[HSE06] chalcopyrite CuBSe2 (space group I-42d), -4.5% biaxial strain in the (100) plane, other dimensions held: lowest Γ-point phonon frequency excluding acoustic modes (imaginary reported as negative) = 61.92 cm-1
[r²SCAN] Ni2SiO4 (space group Fd-3m), +3% biaxial strain in the (111) plane: lowest Γ-point phonon frequency excluding acoustic modes (imaginary reported as negative) = 154.4 cm-1
[r²SCAN] magnesium scandium selenide spinel: lowest Γ-point phonon frequency excluding acoustic modes (imaginary reported as negative) = 70.22 cm-1
[PET-OMAD-S (machine-learned potential)] TaMoN2 (space group P321): lowest Γ-point phonon frequency excluding acoustic modes (imaginary reported as negative) = 116.3 cm-1
[r²SCAN] rock-salt PbTe (space group Fm-3m), +3.6% uniaxial strain along [111]: lowest Γ-point phonon frequency excluding acoustic modes (imaginary reported as negative) = -36.82 cm-1
[HSE06+D3] tetragonal CHN (space group I4mm), at 6 GPa: lowest Γ-point phonon frequency excluding acoustic modes (imaginary reported as negative) = 309.0 cm-1
[r²SCAN] zirconium monogermanide (ZrGe) (space group Cmcm), +3% biaxial strain in the (001) plane: lowest Γ-point phonon frequency excluding acoustic modes (imaginary reported as negative) = 89.02 cm-1
[HSE06] LaAg3In2 (space group Cmmm): lowest Γ-point phonon frequency excluding acoustic modes (imaginary reported as negative) = 27.49 cm-1
[PBEsol] MgBi4O8 (space group P-1), +2% biaxial strain in the (001) plane, other dimensions held: lowest Γ-point phonon frequency excluding acoustic modes (imaginary reported as negative) = 47.03 cm-1
[PET-OMAD-S (machine-learned potential)] LaY2NC2 (space group P-3m1), +2% biaxial strain in the (0001) plane, other dimensions held: lowest Γ-point phonon frequency excluding acoustic modes (imaginary reported as negative) = 78.66 cm-1
[PBEsol] Pd2Au2Sn (space group I4/mmm): lowest Γ-point phonon frequency excluding acoustic modes (imaginary reported as negative) = 76.21 cm-1
[HSE06+D3] chlorotrifluoromethane (CClF3) (space group Cmc2_1), at 4 GPa: lowest Γ-point phonon frequency excluding acoustic modes (imaginary reported as negative) = 51.61 cm-1